[ωB97M-V//ωB97X-D3(BJ)] gaseous Co(CO)(NO)(PF3), name: carbonyl(nitrosyl)(trifluorophosphine)cobalt (remark: spin-contaminated): Co 3d contribution to the hole orbital after ionisation without geometry relaxation = 55 %, N 2p contribution to the hole orbital after ionisation without geometry relaxation = 19 %, O 2p contribution to the hole orbital after ionisation without geometry relaxation = 15 %, hole-orbital RMS radius (vertical ionisation) = 1.5 Å
[ωB97M-V//ωB97X-D3(BJ)] gaseous CoCl2(py), name: dichloro(pyridine)cobalt (remark: an electronic state is unsure): Co 3d contribution to the hole orbital after ionisation without geometry relaxation = 92 %, Cl 3p contribution to the hole orbital after ionisation without geometry relaxation = 6 %, hole-orbital RMS radius (vertical ionisation) = 1.0 Å